{"compound": "Tl2Ge3S4", "space_group": "No. 164", "method": "r2SCAN+rVV10", "theoretical Eg [eV]": 0.00}
{"compound": "Ta2WMo2O14", "space_group": "No. 1", "method": "HSE", "theoretical Eg [eV]": 3.86}
{"compound": "AlB3O6 (aluminum metaborate)", "space_group": "No. 12", "method": "HSE", "theoretical Eg [eV]": 7.21}
{"compound": "TiAs2O7 (titanium pyroarsenate)", "space_group": "No. 5", "method": "HSE", "theoretical Eg [eV]": 4.73}